carborundum (SiC) (P63mc), Cu_Si at the C-core 30° Shockley partial in the basal plane, 4H polytype, Burgers vector 1/3⟨1-100⟩, line along ⟨11-20⟩, glide plane (0001), core structure: glide set, with its core atoms paired along the line, one defect per 12.3 Å of line | HSE06 on r2SCAN geometries (remark: the same calculation in r2SCAN missed its lab check in Si) | binding energy to the dislocation (positive if they attract, charge -1) 1.84 eV | binding energy to the dislocation (positive if they attract, charge 0) 1.73 eV
elemental silicon (Si) (Fd-3m), Lomer edge dislocation with an K interstitial, Burgers vector 1/2⟨110⟩, line along ⟨110⟩, glide plane (001), core structure: 5/7 ring, one defect per 15.4 Å of line | HSE06 on r2SCAN geometries (remark: the same calculation in r2SCAN missed its lab check; the crystal between the cell's cores is strongly sheared) | binding energy to the dislocation (positive if they attract, charge +1) 3.51 eV
gallium(III) arsenide (GaAs) (F-43m), substitutional O on the As site at the As-core 30° Shockley partial, Burgers vector 1/6⟨112⟩, line along ⟨110⟩, glide plane (111), core structure: glide set, with its core atoms paired along the line, one defect per 16.0 Å of line | r²SCAN (remark: this method missed its lab check in Si; includes the potential of a charged line, which depends on the cell) | binding energy to the dislocation (positive if they attract, Fermi level at mid-gap, charge -1 at the core and +1 in the bulk) 1.77 eV | binding energy to the dislocation (positive if they attract, charge -1) 2.24 eV
germanium (Ge) (Fd-3m), substitutional Cu on the Ge site at the 30° Shockley partial dislocation, Burgers vector 1/6⟨112⟩, line along ⟨110⟩, glide plane (111), core structure: glide set, with its core atoms paired along the line, one defect per 16.1 Å of line | r²SCAN (remark: this method missed its lab check in Si) | binding energy to the dislocation (positive if they attract, Fermi level 0.09 eV above the valence band) 0.99 eV | binding energy to the dislocation (positive if they attract, Fermi level 0.23 eV above the valence band) 0.99 eV
GaN (P63mc), Ge on Ga's site at the threading edge (a-type) dislocation, Burgers vector 1/3⟨11-20⟩, line along [0001], glide plane (1-100), core structure: 5/7 ring, one defect per 10.4 Å of line | HSE06 on r2SCAN geometries (remark: the same calculation in r2SCAN missed its lab check in Si) | binding energy to the dislocation (positive if they attract, Fermi level 1.6 eV above the valence band) 0.83 eV | binding energy to the dislocation (positive if they attract, Fermi level 2.8 eV above the valence band) 2.17 eV
Al (Fm-3m), Al vacancy at the 1/2⟨110⟩ edge dislocation, Burgers vector 1/2⟨110⟩, line along ⟨112⟩, glide plane (111), one defect per 9.8 Å of line | r2SCAN on PBEsol geometries (remark: this method missed its lab check) | binding energy to the dislocation (positive if they attract) 0.25 eV
molybdenum (Mo) (Im-3m), substitutional Ta (Mo site) at the 1/2⟨111⟩ dislocation of screw character, 1/2⟨111⟩ dislocation, line along ⟨111⟩, one defect every 8.1 Å along the dislocation | r2SCAN on PBEsol geometries (remark: this method missed its lab check in other metals; only the best place tried, as it's hardly bound or is repelled) | binding energy to the dislocation (positive if they attract) 0.01 eV
W (Im-3m), Mo on W's site at the 1/2⟨111⟩ edge dislocation, Burgers vector 1/2⟨111⟩, line along ⟨112⟩, glide plane (110), one defect per 7.7 Å of line | RPBE on PBEsol geometries (remark: the same calculation in r2SCAN missed its lab check) | binding energy to the dislocation (positive if they attract) 0.12 eV
metallic rhodium (Rh) (Fm-3m), hydrogen interstitial at an edge dislocation with Burgers vector b = 1/2⟨110⟩, Burgers vector b = 1/2⟨110⟩, ξ = ⟨112⟩, glide on (111), linear defect density of 1 per 9.3 Å | r2SCAN on PBEsol geometries (remark: this method missed its lab check in other metals) | binding energy to the dislocation (positive if they attract) 0.25 eV
copper (Cu) (Fm-3m), nitrogen interstitial at an edge dislocation with Burgers vector b = 1/2⟨110⟩, Burgers vector b = 1/2⟨110⟩, ξ = ⟨112⟩, glide on (111), linear defect density of 1 per 8.7 Å | r2SCAN on PBEsol geometries (remark: this method missed its lab check) | binding energy to the dislocation (positive if they attract) 0.45 eV
cobalt metal (Co) (P63/mmc), interstitial hydrogen at the prism-plane ⟨a⟩-type edge dislocation, dislocation with 1/3⟨11-20⟩ Burgers vector on the (1-100) slip plane, line sense along [0001], supercell length 8.2 Å per defect along the line | RPBE (remark: the same calculation in r2SCAN missed its lab check in other metals) | binding energy to the dislocation (positive if they attract) 0.11 eV
tantalum metal (Ta) (Im-3m), Ta vacancy at the 1/2⟨111⟩ 71° mixed dislocation, Burgers vector b = 1/2⟨111⟩, ξ = ⟨111⟩, glide on (110), linear defect density of 1 per 8.5 Å | GGA-PBEsol (remark: the same calculation in r2SCAN missed its lab check) | binding energy to the dislocation (positive if they attract) 1.99 eV
AlN (P63mc), N vacancy at the threading screw (c-type) dislocation, Burgers vector [0001], line along [0001], lowest core structure found, one defect per 10.0 Å of line | HSE06 on r2SCAN geometries (remark: the same calculation in r2SCAN missed its lab check in Si) | binding energy to the dislocation (positive if they attract, charge +1) 3.58 eV | binding energy to the dislocation (positive if they attract, charge 0) 4.52 eV | binding energy to the dislocation (positive if they attract, charge -1) 5.93 eV
niobium metal (Nb) (Im-3m), substitutional Si (Nb site) at the 1/2⟨111⟩ dislocation of screw character, 1/2⟨111⟩ dislocation, line along ⟨111⟩, one defect every 8.5 Å along the dislocation | RPBE on PBEsol geometries (remark: the same calculation in r2SCAN missed its lab check in other metals) | binding energy to the dislocation (positive if they attract) 0.26 eV
Ru (P63/mmc), interstitial C at the basal ⟨a⟩ edge dislocation, Burgers vector 1/3⟨11-20⟩, line along ⟨1-100⟩, glide plane (0001), one defect per 9.3 Å of line | RPBE on PBEsol geometries (remark: the same calculation in r2SCAN missed its lab check in other metals) | binding energy to the dislocation (positive if they attract) 1.61 eV
iridium (Ir) (Fm-3m), substitutional Zn on the Ir site at the 1/2⟨110⟩ 60° dislocation, Burgers vector b = 1/2⟨110⟩, ξ = ⟨110⟩, glide on (111), linear defect density of 1 per 8.1 Å | GGA-PBEsol (remark: the same calculation in r2SCAN missed its lab check in other metals) | binding energy to the dislocation (positive if they attract) 0.53 eV